| crystal | symmetry | theory | cell volume per atom [Å^3/atom] |
|---|---|---|---|
| LiSrN | P42/mmc | r²SCAN+rVV10 | 18.0 |